DFT results

HSE06 run on Ca2PtSnO6 (P2_1/c) finished: calculated minimum direct band gap = 2.76 eV, calculated fundamental gap including spin–orbit effects = 2.70 eV, calculated direct gap Eg,dir with spin-orbit coupling included = 2.70 eV
HSE06 run on C17H15N3OS (P-1) finished: calculated minimum direct band gap = 2.80 eV, calculated fundamental gap including spin–orbit effects = 2.74 eV
HSE06 run on KPbP (P6_3mc) finished: calculated minimum direct band gap = 1.03 eV, calculated fundamental gap including spin–orbit effects = 0.86 eV, calculated direct gap Eg,dir with spin-orbit coupling included = 0.95 eV
HSE06 run on Ba2EuTe3 (P-3m1) finished: calculated minimum direct band gap = 1.74 eV